Calculated properties

decomposition of adsorbed Al(CH3)3 to adsorbed Al(CH3)2 and CH3 over the molybdenum (110) surface with 7.1 preadsorbed CH3 per square nanometer, periodic surface cell of 1.12 square nanometres; rev-vdW-DF2 (remark: the layer rearranges into a higher form than its reference, and a lower one may exist; getting through the layer probably has a higher barrier); Al-C distance in the transition state (breaking bond) 3.18 Å; magnitude of the transition state's imaginary frequency (rigid slab) 238 cm-1; net Bader charge on the adsorbate in the transition state -0.32 e; zero-point correction to the forward barrier 0.03 eV
gas-phase conversion of TaBr5 to Ta(NH2NH)Br4 via protonolysis by N2H4 with release of HBr; PW6B95-D3(BJ)//ωB97X-D3(BJ) (remark: the same calculation in ωB97M-V missed its lab check on transition metals' reaction enthalpies); reaction enthalpy at 298 K -29.3 kJ/mol
aqueous-phase Ge–H scission of GeF3-H by the HF2⁻ ion, 3 additional explicit H₂O, etchant at 1 mol L⁻¹, associative reaction path; PBE0-D3(BJ)/SMD//B3LYP-D4 (remark: this method missed its lab check; no saddle was found, so a constrained structure stands in for it; in ωB97M-V/SMD it lies below a neighboring minimum, so is no barrier from that side); Gibbs energy of the first transition state relative to the separated reactants (Ge-F forms, 25 °C) 33.0 kJ/mol
diamond cubic Si [Fd-3m], Mg on Si's site, net spin 1 μB at charge -1 and 0 μB at charge -2; r²SCAN (remark: the carrier changes its orbital on the way; from an extrapolated curve; such barriers missed their lab check, and real ones can be far lower); classical capture barrier from the configuration-coordinate curves (electron capture at charge -1) 0.01 eV; classical capture barrier from the configuration-coordinate curves (hole capture at charge -2) 2.05 eV
gas-phase dissociation SiMe2(NMe2)2⁺ → SiMe2(NMe2) + NMe2⁺; ωB97M-V//ωB97X-D3(BJ) (remark: not checked against measurements; a ground state's spin is unsure; the ion is taken intact, though it has a lower isomer); dissociation energy at 0 K 5.67 eV
tetragonal YC2; HSE (remark: not checked against measurements); Fermi surface area summed over both spins 28.5 Å⁻²; mean Fermi velocity 11.7 ×10⁵ m/s; density of states at the Fermi level 0.222 states/(eV atom)
α-cristobalite SiO2(101) with 4.9 F per nm², etch step (*O)SiF3 + CF4(g) → *OCF3 + SiF4(g) (CF4 breaking the last Si-O back bond; once the site has reacted with 2 HF), 1.63 nm² cell; transition-state theory on RPBE//r2SCAN+rVV10 (remark: r2SCAN+rVV10 missed its lab check on barriers); log10 of the rate of crossing the barrier in s⁻¹ (from the gas at 1 Torr, per free site, 25 °C) -74.8; log10 of the rate of crossing the barrier in s⁻¹ (from the gas at 1 Torr, per free site, 250 °C) -42.2; log10 of the rate of crossing the barrier in s⁻¹ (from the gas at 1 Torr, per free site, 600 °C) -24.6
gas-phase protolytic ligand exchange between IrF6 and HN(CH3)2 forming Ir(N(CH3)2)F5 and HF; ωB97X-D3(BJ); activation entropy at 298 K and 1 bar (from separated reactants, quartet path) -117.4 J/(mol K); zero-point contribution to the activation enthalpy (from separated reactants, quartet path) -9.6 kJ/mol
gas-phase dissociation BMeI2 → BI2 + CH3; r2SCAN-D4//ωB97X-D3(BJ) (remark: not checked against measurements); bond dissociation energy at 0 K 4.01 eV
single Cu adatom on a pseudomorphic Cu monolayer on Co(0001); transition-state theory on RPBE (remark: not checked against measurements; the added element's arrangement is assumed; only a scale, as the barrier is under 3 kT); rate per path of hopping in the easiest direction (25 °C) 3.3e+11 s⁻¹; rate per path of hopping in the easiest direction (100 °C) 4.6e+11 s⁻¹; rate per path of hopping in the easiest direction (250 °C) 6.8e+11 s⁻¹; rate per path of hopping in the easiest direction (400 °C) 8.3e+11 s⁻¹
gas-phase dissociation HfCpCl3⁻ → HfCl3⁻ + Cp; ωB97M-V//ωB97X-D3(BJ) (remark: not checked against measurements); dissociation energy at 0 K 3.92 eV
gas-phase ion-pair formation e⁻ + OtBu → tBu⁺ + O⁻ + e⁻, parent molecule: tert-butoxyl radical; ωB97M-V//ωB97X-D3(BJ) (remark: not checked against measurements); thermochemical threshold energy at 0 K 9.12 eV
Ti3AlC2 [P63/mmc]; GGA-PBEsol (remark: not checked against measurements); squared Drude plasma energy (along a) 15.0 eV²; squared Drude plasma energy (along c) 2.70 eV²
wet-etch step in which HCl(aq) cleaves the Ga-O bond of Ga(OH)2(H2O)-OSn(OH)3 (a cluster standing in for IGZO, ITO or another oxide of In, Ga, Zn or Sn), explicit solvation by 3 extra waters, 1 molar etchant in preassociated form, bond from metal to entering group formed first; PBE0-D3(BJ)/SMD//B3LYP-D4 (remark: this method missed its lab check; includes the metal's uptake of water; the metal may hold too few waters; forms with a further bridge, which can be much lower, were left out); Gibbs energy of the reactant complex relative to the separated reactants (25 °C) -77.8 kJ/mol; Gibbs energy of the first transition state relative to the separated reactants (Ga-Cl forms and H transfer, 25 °C) -70.6 kJ/mol; Gibbs energy of the intermediate relative to the separated reactants (with the bond whole and a new group other than water on the metal, 25 °C) -92.7 kJ/mol; Gibbs energy of the product complex relative to the separated reactants (25 °C) -89.7 kJ/mol
clean (110) surface of tungsten, C atom (bonded to 3 H and Si; one of 2 alike) of intact adsorbed SiMe2(NMe2)2, θ = 0.88 nm⁻²; r2SCAN ΔSCF on r2SCAN+rVV10 geometries (remark: not checked against measurements; at best metastable, as a reacted form is lower); core-level C 1s binding-energy shift (relative to C bonded to 3 H and Si in gaseous SiMe2(NMe2)2, after adding the adsorbate-free surface's work function) -0.03 eV; initial-state part of the C 1s shift (relative to C bonded to 3 H and Si in gaseous SiMe2(NMe2)2, after adding the adsorbate-free surface's work function) 2.24 eV; final-state (screening) part of the C 1s shift (relative to C bonded to 3 H and Si in gaseous SiMe2(NMe2)2, after adding the adsorbate-free surface's work function) -2.27 eV
[MoO3(H3SiO4)]⁻ = [MoO3(H2SiO4)]²⁻ + H⁺ (aqueous), ligand, in any protonation state: silicate; PBE0-D3(BJ)/SMD//B3LYP-D4 with no outer waters and a literature proton hydration energy (remark: the same calculation in ωB97M-V/SMD missed its lab check; the method's mean absolute error on like measurements is 4.1 log units); pKa at 25 °C 15.9